{"compound": "ZrTaSi", "space_group": "P4/nmm", "method": "GGA-PBEsol", "phonon-limited resistivity at 300 K [μΩ cm]": 16}
{"compound": "BePbZnCdS4", "space_group": "No. 82", "method": "HSE", "volume [Å³/atom]": 22}
{"compound": "Al3BiSb2O6", "space_group": "C2/m", "method": "HSE", "bulk modulus [GPa]": 158}
{"compound": "FeAgNi intermetallic", "space_group": "No. 107", "method": "LDA (VWN)", "net magnetic moment [μB/atom]": 1.1}